Calculated properties

SnGeO4 [Cmmm, orthorhombic], Sb atom occupying a Sn lattice site, in the growth limit that most favours this defect
functional: r2SCAN with HSE06 band edges
remark: further charges may be stable
formation energy (EF = Eg/2): -1.15 eV

Al0.8Ti0.2O1.6–4H-SiC interface
functional: r²SCAN
remark: a learned potential made the glass
mass density of the insulator: 3.134 g/cm^3
electronic contribution to the insulator's dielectric constant: 3.111

GaAuTe [P21/c, monoclinic]
functional: r2SCAN+rVV10
electric field gradient Vzz at Au: 33.4 ×10²¹ V/m²
asymmetry parameter η of the Au EFG tensor: 0.42
modulus of the gold nuclear quadrupole coupling e²Qq/h: 442 MHz
highest ν_NQR(Au): 227 MHz

Zr3Eu5S12 [P-62m, hexagonal]
functional: r2SCAN+U
Curie temperature (Tc): 38 K
TMF: 55 K
TCW: 54 K
energy span of the magnon dispersion: 8.0 meV

InCo2Sc3 [P4/mmm, tetragonal]
functional: r2SCAN + SOC
magnetocrystalline anisotropy constant: -0.12 MJ/m³
MAE: -0.041 meV per magnetic atom

Ba2OTe [P4/nmm, tetragonal]
functional: r2SCAN + SOC
intrinsic electrical conductivity divided by the relaxation time at 900 K: 3.2e-05 ×10¹⁸ per Ω m s

R-3m Ge4As2Te7(0001)/R-3c AlF3(01-12) stack
functional: r2SCAN+rVV10 with HSE06 band edges
remark: this method missed its lab check
conduction band offset (Ge4As2Te7 relative to AlF3): -1.71 eV

alpha-quartz germanium dioxide [P3121, trigonal], oxygen divacancy
functional: HSE06
metastable E(+/0) - E_VBM: 2.15 eV
metastable E_CBM - E(+/0): 3.40 eV

Zn5Pt4Sr2 [Fmmm, orthorhombic]
functional: r²SCAN
electric field gradient Vzz at Pt: -8.54 ×10²¹ V/m²
asymmetry parameter η of the Pt EFG tensor: 0.64

Al3In5Ba2 [P-4m2, tetragonal]
functional: r²SCAN
elastic constant C44: 21.6 GPa

Zn2IrSr2 [C2/m, monoclinic]
functional: r²SCAN
electric field gradient Vzz at Ir: -10.5 ×10²¹ V/m²
asymmetry parameter η of the Ir EFG tensor: 0.66
modulus of the iridium nuclear quadrupole coupling e²Qq/h: 207 MHz
highest ν_NQR(Ir): 111 MHz

CaAs [P63/mmc, hexagonal]
functional: r2SCAN+rVV10
formation enthalpy: -1.26 eV atom⁻¹

Pt9Rh2Fe [P4/mmm, tetragonal]
functional: r2SCAN + SOC
orbital moment of Fe for c-axis magnetisation: 0.083 Bohr magnetons
orbital moment of Rh for c-axis magnetisation: -0.013 Bohr magnetons
μ_orb of Fe (spins ∥ a): 0.083 Bohr magnetons
μ_orb of Rh (spins ∥ a): 0.015 Bohr magnetons

IrYO4 [P21/c, monoclinic]
functional: r²SCAN
electric field gradient Vzz at Ir: 20.8 ×10²¹ V/m²
asymmetry parameter η of the Ir EFG tensor: 0.63
modulus of the iridium nuclear quadrupole coupling e²Qq/h: 411 MHz
highest ν_NQR(Ir): 219 MHz

OsRbH2Cl8 [P-1, triclinic]
functional: r2SCAN+rVV10
electric field gradient Vzz at Os: 6.24 ×10²¹ V/m²
asymmetry parameter η of the Os EFG tensor: 0.97

NdIr2Si2 [I4/mmm]
functional: r²SCAN
electric field gradient Vzz at Ir: -4.50 ×10²¹ V/m²
asymmetry parameter η of the Ir EFG tensor: 0.00
modulus of the iridium nuclear quadrupole coupling e²Qq/h: 88.8 MHz
highest ν_NQR(Ir): 44.4 MHz